Calculated properties

YSc2Ag4Si4 [No. 71] was studied in DFT-r2SCAN, where its number of electrons in occupied 3p states per Si atom equals 3.4 and its normalized first moment of the occupied Si 3p projected density of states about EF equals -3.22 eV.

Within r²SCAN+U+rVV10, TlBiVI6 [No. 149] is found to have a max. atomic-sphere spin moment ms of 2.69 μB.